Computed values

PbSiGe2 (P-4m2, tetragonal), on the lattice of SnSiGe2 by GGA-PBEsol (remark: doubtful: differences from other cells or methods may come from unequal k-meshes, smearings or other settings) → Hill-averaged shear modulus G_H 28.07 GPa, Hill-averaged Young's modulus 74.22 GPa, elastic stiffness c11 111.9 GPa, elastic stiffness c12 42.74 GPa, elastic stiffness c13 55.41 GPa, elastic stiffness c33 94.22 GPa
TiWAl6 (C2/m, monoclinic) by EAM (force field) (remark: doubtful: it relaxed to a cell whose proportions differ from the given one's by over 8%) → Hill-averaged shear modulus G_H 25.55 GPa, Hill-averaged Young's modulus 69.38 GPa, Poisson's ratio (Hill) 0.358, longitudinal wave velocity of the polycrystalline aggregate 4.873 km/s, v_t (polycrystal) 2.294 km/s, Debye characteristic temperature from elastic data 300.0 K